Computed values

crystal; system; functional; remark; result
amorphous SiO2 with 4.1 OH per 100 Å² of surface; "reaction [C2F3O2]* + Ru(tmm)(CO)3 → [C2F3O2]Ru(tmm)(CO)2* + CO (Ru(tmm)(CO)3 = tricarbonyl(trimethylenemethane)ruthenium) at a full inhibitor layer of CF3COOH (bound by CF3COOH + OH* → C2O2F3* + H2O; 3.4 per nm²), 1.45 nm² cell, gas at 10 Pa"; transition-state theory on HSE06-D3(BJ)//r2SCAN+rVV10; "not checked against measurements; an unconfirmed saddle; one patch of a glass that a learned potential made; the slab has a lower form; with estimated vibrations"; "lg(r_net / s⁻¹) per site, competing pathways excluded, T = 150 °C -18.7; lg(r_net / s⁻¹) per site, competing pathways excluded, T = 250 °C -15.5; lg(r_net / s⁻¹) per site, competing pathways excluded, T = 350 °C -13.3"
bare (0001) face of ruthenium; "reaction Hf(NEtMe)4 → C12H31HfN4* + H* (by C-H scission; Hf(NEtMe)4 = tetrakis(ethylmethylamido)hafnium) at a full inhibitor layer of bis(dimethylamino)dimethylsilane (bound by SiMe2(NMe2)2 → SiC6H17N2* + ½ H2; 1.9 per nm²), less one molecule per cell,, 1.57 nm² cell, gas at 10 Pa"; transition-state theory on r2SCAN+rVV10; "not checked against measurements; assumes that the H is carried off; with estimated vibrations"; "lg(r_net / s⁻¹) per site, competing pathways excluded, T = 150 °C 1.6; lg(r_net / s⁻¹) per site, competing pathways excluded, T = 250 °C 0.0; lg(r_net / s⁻¹) per site, competing pathways excluded, T = 350 °C -1.1"
amorphous Si3N4 with 4.3×10¹⁴ cm⁻² NH2 and 4.3×10¹⁴ cm⁻² NH; "reaction Mo(NtBu)2(NMe2)2 → MoC12H30N4* (in which the surface's N-Si bond parts; Mo(NtBu)2(NMe2)2 = bis(tert-butylimido)bis(dimethylamido)molybdenum), 2.33 nm² cell, gas at 10 Pa"; transition-state theory on r2SCAN+rVV10; "this method missed its lab check on sticking probabilities; its edge-sharing tetrahedra may be unusually reactive; one patch of a glass that a learned potential made; other bonds change too; the slab has a lower form; with estimated vibrations"; "lg(r_net / s⁻¹) per site, competing pathways excluded, T = 150 °C -8.8; lg(r_net / s⁻¹) per site, competing pathways excluded, T = 250 °C -8.1; lg(r_net / s⁻¹) per site, competing pathways excluded, T = 350 °C -7.6; lg(r_net / s⁻¹) per site, competing pathways excluded, T = 450 °C -7.3"
TiN(100) (clean surface); "reaction [Cl]* + Ru(EtCp)2 → EtCp* + [Cl]Ru(EtCp) (Ru(EtCp)2 = bis(ethylcyclopentadienyl)ruthenium) at a full inhibitor layer of dichlorodimethylsilane (bound by SiMe2Cl2 → SiC2H6Cl* + Cl*; 1.7 per nm²), 1.78 nm² cell, gas at 10 Pa"; transition-state theory on r2SCAN+rVV10; "not checked against measurements; no saddle was found; the products lie above the transition state; with estimated vibrations"; "lg(r_net / s⁻¹) per site, competing pathways excluded, T = 150 °C -34.7; lg(r_net / s⁻¹) per site, competing pathways excluded, T = 250 °C -27.6; lg(r_net / s⁻¹) per site, competing pathways excluded, T = 350 °C -22.7"
amorphous Al2O3 with 7.2 OH per nm²; reaction O-H* + Si3H8 → O-SiH2(SiH3)* + SiH4, 1.11 nm² cell, gas at 10 Pa; transition-state theory on optB88-vdW//r2SCAN+rVV10; "r2SCAN+rVV10 missed its lab check on sticking probabilities; a higher saddle may lie on the way; includes a surface proton's move; one patch of a glass that a learned potential made; other bonds change too; the slab has a lower form; with estimated vibrations"; "lg(r_net / s⁻¹) per site, competing pathways excluded, T = 150 °C -4.4; lg(r_net / s⁻¹) per site, competing pathways excluded, T = 250 °C -3.8; lg(r_net / s⁻¹) per site, competing pathways excluded, T = 350 °C -3.4; lg(r_net / s⁻¹) per site, competing pathways excluded, T = 450 °C -3.1"
bare (110) face of tungsten; "reaction Hf(MeCp)2Me(OMe) → Hf(MeCp)2(OMe)* + Me* (Hf(MeCp)2Me(OMe) = methoxo(methyl)bis(methylcyclopentadienyl)hafnium) at a full inhibitor layer of ethanol (bound by EtOH → C2H5O* + ½ H2; 6.7 per nm²), 1.48 nm² cell, gas at 10 Pa"; transition-state theory on optB88-vdW//r2SCAN+rVV10; "not checked against measurements; a product has no bond to the surface, and might desorb; an unconfirmed saddle; the inhibitors move aside, over an unknown barrier; with estimated vibrations"; "lg(r_net / s⁻¹) per site, competing pathways excluded, T = 150 °C -26.9; lg(r_net / s⁻¹) per site, competing pathways excluded, T = 250 °C -22.7; lg(r_net / s⁻¹) per site, competing pathways excluded, T = 350 °C -20.1"
bare (111) face of copper; "reaction Ru(dmbd)(CO)3 → Ru(dmbd)(CO)2* + CO* (Ru(dmbd)(CO)3 = tricarbonyl(2,3-dimethylbutadiene)ruthenium) at a full inhibitor layer of pyridine (bound by pyridine → C5H4N* + ½ H2; 4.7 per nm²), less one molecule per cell,, 1.48 nm² cell, gas at 10 Pa"; transition-state theory on optB88-vdW//r2SCAN+rVV10; "not checked against measurements; an unconfirmed saddle; the product can fall back, so it assumes a further step that takes 1 s; with estimated vibrations"; "lg(r_net / s⁻¹) per site, competing pathways excluded, T = 150 °C -16.4; lg(r_net / s⁻¹) per site, competing pathways excluded, T = 250 °C -14.5; lg(r_net / s⁻¹) per site, competing pathways excluded, T = 350 °C -14.7"
amorphous TiO2 with 4.1 OH per nm²; "reaction Ru(tmm)(CO)3 → Ru(tmm)(CO)2* + CO (Ru(tmm)(CO)3 = tricarbonyl(trimethylenemethane)ruthenium) at a full inhibitor layer of bis(dimethylamino)dimethylsilane (bound by SiMe2(NMe2)2 + H* → SiC4H12N* + C2H7N; 2.0 per nm²), 1.46 nm² cell, gas at 10 Pa"; transition-state theory on HSE06-D3(BJ)//r2SCAN+rVV10; "not checked against measurements; one patch of a glass that a learned potential made; with estimated vibrations"; "lg(r_net / s⁻¹) per site, competing pathways excluded, T = 150 °C -18.2; lg(r_net / s⁻¹) per site, competing pathways excluded, T = 250 °C -14.9; lg(r_net / s⁻¹) per site, competing pathways excluded, T = 350 °C -12.6"
amorphous HfO2 with 6.7 OH per 100 Å² of surface; "reaction Hf(NMe2)4 → HfC8H24N4(H)* (in which the surface's O-H bond parts, with what it took from the surface in brackets; Hf(NMe2)4 = tetrakis(dimethylamido)hafnium) at a full inhibitor layer of aniline (bound by aniline + OH* → C6H6N* + H2O; 4.2 per nm²), 1.19 nm² cell, gas at 10 Pa"; transition-state theory on r2SCAN+rVV10; "not checked against measurements; a product has no bond to the surface, and might desorb; one patch of a glass that a learned potential made; the product can fall back, so it assumes a further step that takes 1 s; with estimated vibrations"; "lg(r_net / s⁻¹) per site, competing pathways excluded, T = 150 °C -16.3; lg(r_net / s⁻¹) per site, competing pathways excluded, T = 250 °C -17.2; lg(r_net / s⁻¹) per site, competing pathways excluded, T = 350 °C -17.8"
clean (001) surface of C54-type TiSi2; "reaction Hf(NMe2)4 → C8H23HfN4* + H* (by C-H scission; Hf(NMe2)4 = tetrakis(dimethylamido)hafnium) at a full inhibitor layer of butylphosphonic acid (bound by BuPO3H2 → PC4H10O3* + H*; 3.8 per nm²), less one molecule per cell,, 1.57 nm² cell, gas at 10 Pa"; transition-state theory on r2SCAN+rVV10; "not checked against measurements; assumes that the H is carried off; the slab has a lower form; with estimated vibrations"; "lg(r_net / s⁻¹) per site, competing pathways excluded, T = 150 °C -9.3; lg(r_net / s⁻¹) per site, competing pathways excluded, T = 250 °C -8.9; lg(r_net / s⁻¹) per site, competing pathways excluded, T = 350 °C -8.6"